{"compound": "first transition state in the aqueous cleavage of the Si-C bond of Si(OH)3-CH2SiH3 (a cluster model of SiC or SiCO) by OH⁻", "system": "6 further explicit waters, etchant at 1 mol/L, associative path; at this point: Si-O forms", "method": "ωB97M-V/SMD//B3LYP-D4", "Wiberg bond index (WBI) for the Si-C bond to the departing group": 0.75, "charge of the central Si in Knizia's intrinsic atomic orbital scheme [e]": 1.80, "partial charge on the leaving carbon from intrinsic atomic orbital analysis [e]": -1.12, "Wiberg index for the partially formed Si-O bond": 0.21}
{"compound": "intermediate in the aqueous cleavage of the Si-C bond of Si(OH)3-CH2SiH3 (a cluster model of SiC or SiCO) by HF2⁻", "system": "6 further explicit waters, etchant at 1 mol/L, associative path; at this point: adduct", "method": "ωB97M-V/SMD//B3LYP-D4", "Wiberg bond index (WBI) for the Si-C bond to the departing group": 0.74, "charge of the central Si in Knizia's intrinsic atomic orbital scheme [e]": 1.81, "partial charge on the leaving carbon from intrinsic atomic orbital analysis [e]": -1.11, "Si-F Wiberg bond order (new bond)": 0.44}
{"compound": "third transition state in the aqueous cleavage of the Si-C bond of SiF3-CH3 (a cluster model of a low-k organosilicate) by HF2⁻", "system": "6 further explicit waters, etchant at 1 mol/L, associative path; at this point: Si-C breaks and H transfer", "method": "ωB97M-V/SMD//B3LYP-D4", "Wiberg bond index (WBI) for the Si-C bond to the departing group": 0.40, "charge of the central Si in Knizia's intrinsic atomic orbital scheme [e]": 1.99, "partial charge on the leaving carbon from intrinsic atomic orbital analysis [e]": -0.96}
{"compound": "the second transition state in the aqueous cleavage of the Si-C bond of Si(OSiH3)2(OH)-CH3 (a cluster model of a low-k organosilicate) by OH⁻", "system": "3 further explicit waters, etchant at 1 mol/L, associative path; at this point: Si-C breaks and H transfer", "method": "ωB97M-V/SMD//B3LYP-D4", "Wiberg bond index (WBI) for the Si-C bond to the departing group": 0.20, "charge of the central Si in Knizia's intrinsic atomic orbital scheme [e]": 1.87, "partial charge on the leaving carbon from intrinsic atomic orbital analysis [e]": -1.04}
{"compound": "the first transition state in the aqueous cleavage of the Si-C bond of Si(OH)3-CH2SiH3 (a cluster model of SiC or SiCO) by acid hydrolysis with H3O⁺", "system": "1 further explicit water, etchant at 1 mol/L, dissociative path; at this point: H transfer", "method": "ωB97M-V/SMD//B3LYP-D4", "Wiberg bond index (WBI) for the Si-C bond to the departing group": 0.56, "charge of the central Si in Knizia's intrinsic atomic orbital scheme [e]": 1.92, "partial charge on the leaving carbon from intrinsic atomic orbital analysis [e]": -1.15}
{"compound": "intermediate in the aqueous cleavage of the Si-C bond of SiF3-CH3 (a cluster model of a low-k organosilicate) by two HF", "system": "3 further explicit waters, etchant at 1 mol/L, its parts already together, associative path; at this point: adduct", "method": "ωB97M-V/SMD//B3LYP-D4", "Wiberg bond index (WBI) for the Si-C bond to the departing group": 0.80, "charge of the central Si in Knizia's intrinsic atomic orbital scheme [e]": 1.94, "partial charge on the leaving carbon from intrinsic atomic orbital analysis [e]": -0.94}
{"compound": "second transition state in the aqueous cleavage of the Si-C bond of Si(OH)3-CH(SiH3)2 (a cluster model of SiC or SiCO) by F⁻", "system": "3 further explicit waters, etchant at 1 mol/L, associative path; at this point: Si-C breaks and H transfer", "method": "ωB97M-V/SMD//B3LYP-D4", "Wiberg bond index (WBI) for the Si-C bond to the departing group": 0.13, "charge of the central Si in Knizia's intrinsic atomic orbital scheme [e]": 1.95, "partial charge on the leaving carbon from intrinsic atomic orbital analysis [e]": -1.38}
{"compound": "first transition state in the aqueous cleavage of the Si-C bond of Si(OH)3-CH2SiH3 (a cluster model of SiC or SiCO) by HF2⁻", "system": "6 further explicit waters, etchant at 1 mol/L, associative path; at this point: Si-F forms", "method": "ωB97M-V/SMD//B3LYP-D4", "Wiberg bond index (WBI) for the Si-C bond to the departing group": 0.77, "charge of the central Si in Knizia's intrinsic atomic orbital scheme [e]": 1.81, "partial charge on the leaving carbon from intrinsic atomic orbital analysis [e]": -1.12, "Wiberg index for the partially formed Si-F bond": 0.20}
{"compound": "transition state in the aqueous cleavage of the Si-C bond of SiF3-CH3 (a cluster model of a low-k organosilicate) by water", "system": "no further explicit waters, etchant at 1 mol/L, direct path with no adduct; at this point: Si-O forms, Si-C breaks and H transfer", "method": "ωB97M-V/SMD//B3LYP-D4", "Wiberg bond index (WBI) for the Si-C bond to the departing group": 0.46, "charge of the central Si in Knizia's intrinsic atomic orbital scheme [e]": 2.03, "partial charge on the leaving carbon from intrinsic atomic orbital analysis [e]": -0.95, "Wiberg index for the partially formed Si-O bond": 0.57}
{"compound": "the second transition state in the aqueous cleavage of the Si-C bond of Si(OH)2F-CH3 (a cluster model of a low-k organosilicate) by HF", "system": "3 further explicit waters, etchant at 1 mol/L, associative path; at this point: Si-C breaks and 2 H transfers", "method": "ωB97M-V/SMD//B3LYP-D4", "Wiberg bond index (WBI) for the Si-C bond to the departing group": 0.44, "charge of the central Si in Knizia's intrinsic atomic orbital scheme [e]": 1.92, "partial charge on the leaving carbon from intrinsic atomic orbital analysis [e]": -0.89}
{"compound": "the intermediate in the aqueous cleavage of the Si-C bond of Si(OH)3-C(SiH3)3 (a cluster model of SiC or SiCO) by acid hydrolysis with H3O⁺", "system": "3 further explicit waters, etchant at 1 mol/L, associative path; at this point: adduct", "method": "ωB97M-V/SMD//B3LYP-D4", "remark": "a structure keeps a stray imaginary mode", "Wiberg bond index (WBI) for the Si-C bond to the departing group": 0.71, "charge of the central Si in Knizia's intrinsic atomic orbital scheme [e]": 1.79, "partial charge on the leaving carbon from intrinsic atomic orbital analysis [e]": -1.44}
{"compound": "third transition state in the aqueous cleavage of the Si-C bond of SiF3-CH3 (a cluster model of a low-k organosilicate) by F⁻ with NH4⁺", "system": "3 further explicit waters, etchant at 1 mol/L, its parts already together, associative path; at this point: Si-C breaks and H transfer", "method": "ωB97M-V/SMD//B3LYP-D4", "Wiberg bond index (WBI) for the Si-C bond to the departing group": 0.38, "charge of the central Si in Knizia's intrinsic atomic orbital scheme [e]": 1.97, "partial charge on the leaving carbon from intrinsic atomic orbital analysis [e]": -0.91}
{"compound": "second transition state in the aqueous cleavage of the Si-C bond of Si(OH)3-CH3 (a cluster model of a low-k organosilicate) by F⁻", "system": "3 further explicit waters, etchant at 1 mol/L, associative path; at this point: Si-C breaks and H transfer", "method": "ωB97M-V/SMD//B3LYP-D4", "Wiberg bond index (WBI) for the Si-C bond to the departing group": 0.20, "charge of the central Si in Knizia's intrinsic atomic orbital scheme [e]": 1.92, "partial charge on the leaving carbon from intrinsic atomic orbital analysis [e]": -1.02}
{"compound": "intermediate in the aqueous cleavage of the Si-C bond of Si(OSiH3)3-CH3 (a cluster model of a low-k organosilicate) by OH⁻ with N(CH3)4⁺", "system": "3 further explicit waters, etchant at 1 mol/L, its parts already together, associative path; at this point: adduct", "method": "ωB97M-V/SMD//B3LYP-D4", "Wiberg bond index (WBI) for the Si-C bond to the departing group": 0.76, "charge of the central Si in Knizia's intrinsic atomic orbital scheme [e]": 1.74, "partial charge on the leaving carbon from intrinsic atomic orbital analysis [e]": -0.91}
{"compound": "second transition state in the aqueous cleavage of the Si-C bond of SiF3-CH3 (a cluster model of a low-k organosilicate) by OH⁻", "system": "4 further explicit waters, etchant at 1 mol/L, associative path; at this point: Si-O forms", "method": "ωB97M-V/SMD//B3LYP-D4", "Wiberg bond index (WBI) for the Si-C bond to the departing group": 0.74, "charge of the central Si in Knizia's intrinsic atomic orbital scheme [e]": 1.87, "partial charge on the leaving carbon from intrinsic atomic orbital analysis [e]": -0.92, "Wiberg index for the partially formed Si-O bond": 0.16}
{"compound": "intermediate in the aqueous cleavage of the Si-C bond of Si(OSiH3)3-CH3 (a cluster model of a low-k organosilicate) by water (helped by NH3)", "system": "3 further explicit waters, etchant at 1 mol/L, associative path; at this point: adduct", "method": "ωB97M-V/SMD//B3LYP-D4", "Wiberg bond index (WBI) for the Si-C bond to the departing group": 0.77, "charge of the central Si in Knizia's intrinsic atomic orbital scheme [e]": 1.76, "partial charge on the leaving carbon from intrinsic atomic orbital analysis [e]": -0.91}